Calculated properties

crystal & space group & functional & formation enthalpy [eV atom⁻¹] & measured \\
\hline
silver gold iodide (Ag2AuI3) & #156 & r2SCAN & -0.17 & - \\
Zr5Tc & C2/m & r2SCAN & -0.13 & - \\
Ag2SiP2 & #72 & r²SCAN+rVV10 & -0.02 & - \\
thallium iodide (TlI5) & #2 & r²SCAN+rVV10 & -0.20 & - \\
sodium zinc orthosilicate (Na2ZnSiO4) & #7 & r2SCAN & -2.35 & - \\
Bi2AlReO8 & Pm & r2SCAN & -1.87 & - \\
rubidium tin fluoride (RbSnF3) & #160 & r2SCAN & -2.62 & - \\
lithium platinum hydride (LiPtH2) & #47 & r2SCAN & -0.32 & - \\
potassium cadmium telluride (K2CdTe2) & #71 & r²SCAN+rVV10 & -0.87 & - \\
magnesium carbonate (MgCO3) & #155 & r2SCAN & -2.13 & MgCO3 (R-3c): formation enthalpy = -1095.8 kJ/mol, or -2.2714 eV/atom (298 K) \\
intermetallic LiSc2Ir & #123 & r2SCAN & -0.56 & - \\
Cu2ZrBr3Cl3 & P3 & r2SCAN & -1.21 & - \\